Computed values

With r²SCAN+rVV10, we obtain for a free-standing (010) film of 6 cation layers cut from antipolar orthorhombic (Pbca) Hf0.5Zr0.5O2 (indexed on a 10.0 × 5.2 × 5.1 Å cell, Hf and Zr in alternate planes, at -1.5% biaxial strain, bare) (remark: not checked against measurements) a surface energy per unit area (mean of both faces, relative to the equally strained crystal) of 2.2 J m⁻², an energy difference ΔE relative to the undeformed monoclinic (P21/c) bulk crystal of 597.9 meV per cation, an energy of the equally strained parent crystal relative to the unstrained bulk monoclinic (P21/c) phase of 40.8 meV per cation and a size of the vacuum-level shift from one face to the other of 0.21 eV.
Calculations on a free-standing HfO2 slab (parent phase: tetragonal P42/nmc, orientation: (100), cation layers: 8) (indexed on a 3.6 × 3.6 × 5.2 Å cell, with 2 H2O taken up on each face per 37 Å² cell) with r²SCAN+rVV10 (remark: this method missed its lab check) yield a surface energy per unit area (mean of both faces, relative to the crystal and free H2O at 0 K) of 0.3 J m⁻².
Calculations on a freestanding ZrO2 membrane with (001) faces and 6 cation layers, derived from the polar oIII polymorph (Pca2_1) (polar axis c, with 1 × (Cl⁻ added on the positive face and H⁺ added on the negative face) per 27 Å² cell) with r²SCAN on r²SCAN+rVV10 geometries (remark: not checked against measurements) yield a surface energy per unit area (mean of both faces, relative to the crystal and free HCl at 0 K) of 1.1 J m⁻², an energy with respect to the bulk monoclinic (P21/c) phase and isolated HCl at 0 K of 361.4 meV per cation and an E(parent bulk) − E(monoclinic P21/c bulk) of 50.0 meV per cation.